Computed values

Ba2CPNIBr in Cm, #8 (1 + 1 superlattice) was studied in evGW0@r2SCAN, where its computed energy gap equals 4.51 eV. Within DFT (LDA), CuAgCd10 in P4/mmm, #123 (1 + 1 superlattice) is found to have a computed energy gap of 0.00 eV. Hf3Al in Pmmn, #59 was studied in DFT (LDA), where its computed energy gap equals 0.00 eV. antiperovskite Sr3SnO in Pm-3m, #221 was studied in r2SCAN+rVV10, where its computed energy gap equals 0.00 eV.